PBEsol gives the (001) face of tetragonal yttrium rhodium germanide (YRh4Ge2) in No. 136 (film 9.6 angstroms in thickness) an E_vac − E_F of 4.49 eV.